First-principles data

Crystal  Space group  Theory  Result
BaMg₆Ag₄  P-6m2, no. 187  MACE-MPA-0 (machine-learned potential)  lowest ω_opt(Γ) (< 0 if imaginary) 54.16 cm^-1
Pt₄Co₄Al  I4/mmm, no. 139  PBEsol  lowest ω_opt(Γ) (< 0 if imaginary) 92.60 cm^-1
InGaB₂N₄  P3m1, no. 156  PBEsol  lowest ω_opt(Γ) (< 0 if imaginary) 68.92 cm^-1; photon energy at which the absorption coefficient reaches 10 μm⁻¹ 3.002 eV; optical reflectivity at a wavelength of 589 nm 20.30 %; optical constant n at 589 nm 2.622; absorption index k at 589 nm 0.204; optical constant n at 193 nm 2.723
U₃Si₂Ge₂  I4/mmm, no. 139  MACE-MPA-0 (machine-learned potential)  lowest ω_opt(Γ) (< 0 if imaginary) 32.50 cm^-1